GaAlInSc3N6 in Cm; PBEsol; heat of formation: -1.18 eV atom⁻¹
Cd2SbPO6, sheet; HSE06; computed E_g: 1.87 eV